DFT results

rhombohedral ZnAl4As4Se (R3m, #160) by DD-r2SCANH with spin-orbit coupling → lowest direct band-to-band transition energy minus band gap in DD-r2SCANH 0.43 eV
orthorhombic Ag2SiO3 (P2_12_12_1, #19) by DD-r2SCANH with spin-orbit coupling → lowest direct band-to-band transition energy minus band gap in DD-r2SCANH 0.00 eV
monoclinic Bi(HSeO3)(SeO3) (Cc, #9) by DD-r2SCANH with spin-orbit coupling → lowest direct band-to-band transition energy minus band gap in DD-r2SCANH 0.19 eV
CaMg2N2 (P-3m1) by DD-r2SCANH → lowest direct band-to-band transition energy minus band gap in DD-r2SCANH 0.00 eV
orthorhombic Au2O3 (Fdd2, #43) by DD-r2SCANH with spin-orbit coupling → lowest direct band-to-band transition energy minus band gap in DD-r2SCANH 0.24 eV
rhombohedral InAsTe3 (R3m, #160) by DD-r2SCANH with spin-orbit coupling → lowest direct band-to-band transition energy minus band gap in DD-r2SCANH 0.31 eV
tetragonal CaCu2O4 (I4_1/a, #88) by DD-r2SCANH with spin-orbit coupling → lowest direct band-to-band transition energy minus band gap in DD-r2SCANH 0.04 eV
monoclinic Cu2CdSiTe2Se2 (C2, #5) by DD-r2SCANH with spin-orbit coupling → lowest direct band-to-band transition energy minus band gap in DD-r2SCANH 0.00 eV
cubic Mg2RuH6 (Fm-3m, #225) by DD-r2SCANH with spin-orbit coupling → lowest direct band-to-band transition energy minus band gap in DD-r2SCANH 0.00 eV
tetragonal ZnIn2SnP4 (I-4, #82) by DD-r2SCANH with spin-orbit coupling → lowest direct band-to-band transition energy minus band gap in DD-r2SCANH 0.00 eV
orthorhombic Y2BeO4 (Pnma, #62) by DD-r2SCANH with spin-orbit coupling → lowest direct band-to-band transition energy minus band gap in DD-r2SCANH 0.00 eV
tetragonal Zr3SiO8 (I-42m, #121) by DD-r2SCANH with spin-orbit coupling → lowest direct band-to-band transition energy minus band gap in DD-r2SCANH 0.19 eV